According to rev-vdW-DF2, the band of the bend of OH bonded to Si (mixed with the Si-O stretch of OH bonded to Si; motion of the slab's own bonds; the lower in wavenumber of 2 such; 4 modes per cell) at the reacting site after the step O-H* + HfCp2Cl2 → O-Hf(C5H5)2Cl* + HCl on hydroxylated α-cristobalite SiO$_2$(101) (single silanols, 4.9 OH/nm²) (computational cell 1.6 nm² in area) (remark: such values missed their lab check in r2SCAN+rVV10; the product may have lower forms) has an intensity-weighted band center in the harmonic approximation of 869 cm-1.